DFT results

- MgLaPt2Al2 (space group P-3m1), Mn(Mg) defect, on 1 of 6 sublattice sites: DFT (r2SCAN) density of states N(E) averaged over approximately EF ± 0.4 eV 0.526 states/eV per atom, DOS spin polarization near EF -3.64 %, net spin magnetic moment per cell 3.619 Bohr magnetons, maximum local spin moment 3.883 Bohr magnetons
- Cu2HgSnSe2Te2 (space group C2), In(Sn) defect, dopant: In, 25%: hybrid DFT (HSE06) density of states N(E) averaged over approximately EF ± 0.4 eV 0.249 states/eV per atom
- La2BiO2 (space group I4/mmm), Be(Bi) defect, on 1 of 5 sublattice sites: OFR2 density of states N(E) averaged over approximately EF ± 0.4 eV 0.166 states/eV per atom
- Sr3Au4Cu2 (space group C2/m), Ag(Cu) defect, on 1 of 6 sublattice sites: DFT (r2SCAN) density of states N(E) averaged over approximately EF ± 0.4 eV 0.368 states/eV per atom